First-principles data

- rhombohedral zinc nitride in R-3m: DFT-r2SCAN density 5.75 g/cm³, energy above competing phases 43 meV/atom, cohesive energy 2.78 eV/atom; vs experiment: Zn3N2 (cubic D5_3 type, Ia-3): density = 6.22 g/cm³
- rhombohedral NiCo3As4Te4 in R3: DFT-r2SCAN density 7.99 g/cm³, energy above competing phases 57 meV/atom, cohesive energy 3.45 eV/atom, states at Fermi level 0.25 per eV per atom
- pyrochlore gadolinium ruthenate: DFT-r2SCAN density 7.79 g/cm³, energy above competing phases -14 meV/atom, cohesive energy 6.08 eV/atom
- tetragonal KSc2Os in P4/nmm: DFT-r2SCAN density 3.70 g/cm³, energy above competing phases 134 meV/atom, cohesive energy 4.45 eV/atom, states at Fermi level 0.58 per eV per atom